At the ωB97M(2)//PBE0-D3(BJ) level, gaseous RuF3 shows an energy of the doublet relative to the quartet of 33.1 kJ/mol.

At the PBE0-D3(BJ)//ωB97X-D3(BJ) level, gaseous Co(HCOO)Cp shows an energy of the doublet relative to the quartet of 36.5 kJ/mol.

According to PW6B95-D3(BJ)//ωB97X-D3(BJ), gaseous Co(OSi(OH)3)Cp has an energy of the doublet relative to the quartet of 22.7 kJ/mol.

At the PBE0-D3(BJ) level, gaseous ReBr4 (remark: a ground state's spin is unsure) shows an energy of the doublet relative to the quartet of 22.5 kJ/mol.

According to ωB97M-V//PBE0-D3(BJ), gaseous Co(Me-amd)2 (Me-amd: N,N'-dimethylacetamidinato) (remark: a ground state's spin is unsure) has an energy of the doublet relative to the quartet of 27.8 kJ/mol.

At the PBE0-D3(BJ)//ωB97X-D3(BJ) level, gaseous Ir(CH3O)F5 (remark: the doublet is spin-contaminated, so the true gap may be twice this; strong spin-orbit coupling is left out) shows an energy of the doublet relative to the quartet of 36.8 kJ/mol.

According to PBE0-D3(BJ), gaseous Co(guan)2 (guan: N,N'-diisopropyl-2-dimethylamidoguanidinato) (remark: a ground state's spin is unsure) has an energy of the doublet relative to the quartet of 36.7 kJ/mol.

According to ωB97M-V//PBE0-D3(BJ), gaseous Co(thd)2 (thd: 2,2,6,6-tetramethyl-3,5-heptanedionato) has an energy of the doublet relative to the quartet of 35.5 kJ/mol.